Simulation summary

amorphous InGaZnO4 (cooled at 270 K/ps), O atom (bonded to 3 In and 1 Zn; 3.14 Å from the defect) at an O vacancy holding one H (charge -1; as H on metal; the missing O was bonded to 1 In, 1 Ga and 1 Zn; nearest metals Zn at 1.6 Å, In at 2.0 Å, Ga at 2.5 Å, Zn at 3.1 Å and Zn at 3.5 Å) by LAK on r²SCAN geometries (remark: such values missed their lab check; a learned potential made the glass; it may ionize in a larger cell; metals trap two of the electrons, and in HSE06 such forms are almost never as stable as charge +1; includes a lasting rearrangement of the glass) => C_Q(¹⁷O) 1.25 MHz